DFT results

- Sn3PtS4Se4 [No. 156]: r2SCAN+D3(BJ) (remark: without LO-TO splitting) ω_max(Γ) 317 cm⁻¹
- Ca2PdAu [No. 71]: r2SCAN+D3(BJ) density of states within about 0.4 eV of the Fermi energy 0.431 states/eV per atom
- SO2 [No. 19], sheared by +4.5% between the [001] and [010] axes: r2SCAN+D4 strain energy Es 0.973 meV atom⁻¹, shearing stress 0.408 GPa
- Al7Sb [No. 187]: OFR2 density of states within about 0.2 eV of the Fermi energy 0.488 states/eV per atom
- SrOs2O6 [No. 162]: DFT (r2SCAN) density ρ 7.493 g/cc, ⟨dNN⟩ 2.012 Å, unit cell dimension a 5.305 Å, lattice parameter c 5.129 Å, mean nearest-neighbour (NN) distance of osmium for a coordination number of 6 1.946 Å
- Mn3Al2Sn [No. 164]: DFT-PBEsol (remark: without LO-TO splitting) ω_max(Γ) 311 cm⁻¹
- COS [R3m]: DSH calculated bandgap energy 8.7 eV
- Fe2Pt3Co [No. 12]: rev-vdW-DF2 magnetic moment per atom 1.5 μB per atom
- Li2CdI4 [I-42m]: DFT-PBEsol atomic volume 36 Å3/atom
- Mg2Si2P3As [C2]: GW (G0W0@LDA) calculated lowest direct band-gap energy E_dir 1.867 eV
- VTl2F4 [I4/mmm]: HISS (remark: doubtful) calculated bandgap energy 2.0 eV
- SrMnRuAs2 [No. 22]: DFT-PBEsol (remark: not the ground state) atomic volume 19 Å3/atom
- KCuF2 [No. 122]: HSE12+SOC atomic volume 16 Å3/atom
- TaVSn2 [No. 44]: PET-MAD-S 1.6 (machine-learned potential) polycrystalline shear wave velocity 2.736 km/s, Debye characteristic temperature from elastic data 325.1 K
- CuNCO [No. 63]: r2SCAN+D4 formation energy per atom 0.3 eV atom⁻¹
- CsCaP [No. 129], under 4 GPa: hybrid DFT (HSE06) calculated lowest direct band-gap energy E_dir 2.462 eV
- BaAgZnGa2 [No. 119]: DFT (LDA) calculated bandgap energy 0.0 eV
- Ir2RhPt [No. 119]: hybrid DFT (HSE06) (remark: doubtful: it includes the strain energy of another functional's geometry) formation energy per atom 0.0 eV atom⁻¹
- ordered Ga0.5Al0.5P [No. 115], under 1.5 GPa: PBEsol+D3(BJ) atomic volume 20 Å3/atom
- In2Ga5As6Sb [R3m]: hybrid DFT (HSE06) (remark: doubtful: the gap is so narrow that the bands may be inverted) electron effective mass 0.03 m_e
- Ba2LaTaO6 [No. 148], (0001) in-plane biaxial strain of -3%: vdW-DF2 atomic volume 17 Å3/atom
- WHfMo2S8 [P-6m2]: r2SCAN+D3(BJ) atomic volume 19 Å3/atom
- Hf4PbGe [No. 97]: TM formation energy per atom -0.4 eV atom⁻¹
- In2GaAs2Sb [No. 8]: PET-OMAD-S (machine-learned potential) Hill shear modulus 25.08 GPa, isotropic Young's modulus in the Voigt–Reuss–Hill (VRH) scheme 64.67 GPa, Voigt-Reuss-Hill Poisson ratio ν_VRH 0.289, Vickers hardness (empirical model) 3.786 GPa, longitudinal sound velocity vl (polycrystalline) 3.888 km/s, polycrystalline shear wave velocity 2.116 km/s
- Sc2MoC2 [C2/c]: DFT (r2SCAN) electron-phonon resistivity at 300 K 41 μΩ-cm
- Mo2TiSi3 [No. 38]: r2SCAN+SOC density of states within about 0.2 eV of the Fermi energy 0.138 states/eV per atom
- Sr4Sb2O [No. 107], -1% uniaxial deformation along [001]: DFT (r2SCAN) calculated lowest direct band-gap energy E_dir 1.473 eV
- TiNb2Si2C5 [R3m]: DFT-PBEsol lowest zone-centre optic mode frequency (negative when imaginary) 64.20 cm⁻¹
- SiSSe [No. 12]: HSE06+D3 (remark: without LO-TO splitting) ω_max(Γ) 590 cm⁻¹
- Mg3PtZn2 [P4/mmm]: hybrid DFT (HSE06) formation energy per atom -0.4 eV atom⁻¹
- NiCu4 [No. 87]: r2SCAN+rVV10 atomic volume 11 Å3/atom
- KB3S5 [No. 1], +1.2% uniaxial deformation along [010]: DFT (r2SCAN) calculated lowest direct band-gap energy E_dir 2.955 eV